We ran scalar-relativistic PBE0 on an isolated neutral Ne–Hf atom pair (lowest-energy state found, with respect to the isolated atoms) (remark: not checked against measurements; lacks spin-orbit coupling, which matters here) and found that its interaction energy (0.8 Å apart) is 190.9 eV, its interaction energy (0.9 Å apart) is 118.1 eV, its interaction energy (1 Å apart) is 75.56 eV, its interaction energy (1.1 Å apart) is 48.99 eV, its interaction energy (1.2 Å apart) is 31.76 eV and its interaction energy (1.3 Å apart) is 20.52 eV. When an isolated neutral N–Mn atom pair (lowest-energy state found, with respect to the isolated atoms) is calculated with scalar-relativistic CCSD(T) (remark: not checked against measurements), the interaction energy (0.9 Å apart) is 31.23 eV, the interaction energy (1 Å apart) is 16.80 eV, the interaction energy (1.1 Å apart) is 8.396 eV, the interaction energy (1.2 Å apart) is 3.476 eV, the interaction energy (1.3 Å apart) is 0.748 eV and the interaction energy (1.4 Å apart) is -0.468 eV. When an isolated neutral Ar–Sb atom pair (lowest-energy state found, with respect to the isolated atoms) is calculated with scalar-relativistic ωB97M-V (remark: not checked against measurements), the interaction energy (1.2 Å apart) is 77.64 eV, the interaction energy (1.3 Å apart) is 53.73 eV, the interaction energy (1.4 Å apart) is 37.03 eV, the interaction energy (1.5 Å apart) is 25.50 eV, the interaction energy (1.6 Å apart) is 17.63 eV and the interaction energy (1.8 Å apart) is 8.660 eV. When an isolated pair of neutral Si and Hg atoms (lowest electronic state found, relative to the separate atoms) is calculated with scalar-relativistic MP2 (remark: not checked against measurements), the interaction energy (0.5 Å apart) is 1624.9 eV, the interaction energy (0.6 Å apart) is 908.8 eV, the interaction energy (0.7 Å apart) is 545.5 eV, the interaction energy (0.8 Å apart) is 342.0 eV, the interaction energy (0.9 Å apart) is 214.9 eV and the interaction energy (1 Å apart) is 134.7 eV.